Computed values

Crystal, Symmetry, System, Method, Remark, Result
Ru2LaSiP, Fmm2, -, SOGGA, -, cell volume per atom 16.7 Å3/atom
SnSi4, Imm2, -, PET-MAD-S 1.6 (machine-learned potential), -, cell volume per atom 22.7 Å3/atom
AlSb, F-43m, "Li(Al) defect, 1 in 27", PBEsol, "doubtful: the moment doesn't fit the electron count, so bands are partly filled on this k-mesh", net spin magnetisation per cell 0.750 μ_B; maximum local spin moment 0.050 μ_B
B2 InY, Pm-3m, "C(i)⁰ defect, 32-atom cell", r²SCAN+SOC, -, "near-Fermi-level density of states (DOS, window half-width ≈ 0.4 eV) 0.504 states/eV per atom"
LaMgNO, Pca21, "(100) surface, 14.2 Å film", HSE06, -, average nearest-neighbor distance 2.083 Å; film thickness t from the outermost nuclear positions 12.64 Å; shortest interatomic distance 1.894 Å
NiIr3Sc4, I4/mmm, "Fe(Ir) defect (site 1 of 2), 1 in 12", HSE06, -, ΔE_sub 3.20 eV
SrBa3, P-6m2, -, r2SCAN, -, "near-Fermi-level density of states (DOS, window half-width ≈ 0.2 eV) 1.512 states/eV per atom; mean Fermi speed 2.071 10⁵ m/s"
RbNaS, P4/nmm, "(100) surface, 11.6 Å film", r2SCAN, -, IP 3.79 eV
Sr2OTe, Cmcm, "(110) surface, 4.1 Å film", MS-B86bl, -, electron affinity χ 1.51 eV
AlGaP2, P3m1, "v(P)⁰ defect (next to 3 Al and 1 Ga), 36-atom cell", r2SCAN, -, net spin magnetisation per cell 0.997 μ_B; maximum local spin moment 0.209 μ_B
NiFe2Mn, R-3m, -, PBEsol, doubtful, formation energy 0.02 eV atom⁻¹
Sc8AsP3Sb4, I4/mmm, -, HSE06, -, computed E_g 0.00 eV